HfSeTe in #156 / r2SCAN+rVV10 / elastic constant C44: 11.47 GPa / Poisson's ratio (Hill average): 0.211
Ga2CuAgO4 in P-6m2 / MACE-MPA-0 (machine-learned potential) / elastic constant C44: 26.17 GPa / Poisson's ratio (Hill average): 0.327
ZnInAsSe in #160 / SevenNet-0 (machine-learned potential) / elastic constant C44: 15.61 GPa / Poisson's ratio (Hill average): 0.324 / longitudinal speed of sound in a polycrystal: 3.696 km/s / transverse speed of sound in a polycrystal: 1.887 km/s / elastic Debye temperature: 210.0 K
gold aluminum titanium selenide (AuAlTiSe<sub>4</sub>) in #82 / SevenNet-l3i5+D3(BJ) (machine-learned potential) / elastic constant C44: 16.89 GPa / Poisson's ratio (Hill average): 0.356 / longitudinal speed of sound in a polycrystal: 3.195 km/s / transverse speed of sound in a polycrystal: 1.511 km/s / elastic Debye temperature: 174.9 K
Ti<sub>3</sub>Si<sub>5</sub>C<sub>8</sub> in #156 / PET-OMAD-S (machine-learned potential) / elastic constant C44: 58.06 GPa / Poisson's ratio (Hill average): 0.286 / longitudinal speed of sound in a polycrystal: 9.452 km/s / transverse speed of sound in a polycrystal: 5.174 km/s / elastic Debye temperature: 765.1 K
ZnY<sub>2</sub>GeN<sub>4</sub> in #121 / SevenNet-0 (machine-learned potential) / elastic constant C44: 40.70 GPa / Poisson's ratio (Hill average): 0.368 / longitudinal speed of sound in a polycrystal: 5.535 km/s / transverse speed of sound in a polycrystal: 2.529 km/s / elastic Debye temperature: 342.1 K
BeSc<sub>2</sub>SiN<sub>4</sub> in #121, on the lattice of BeAl2SiN4 / GGA-PBEsol / elastic constant C44: -58.71 GPa
NiSn<sub>8</sub> intermetallic in #189 / PET-OMat-S (machine-learned potential) / elastic constant C44: 12.24 GPa / Poisson's ratio (Hill average): 0.455 / longitudinal speed of sound in a polycrystal: 2.553 km/s / transverse speed of sound in a polycrystal: 0.733 km/s / elastic Debye temperature: 84.00 K